DFT results

Compound	Symmetry	Functional	Remark	Maximum zone-center phonon frequency (no LO-TO splitting) [cm⁻¹]
Ag₂Rh₅	I4/mmm	PBEsol	without LO-TO splitting	239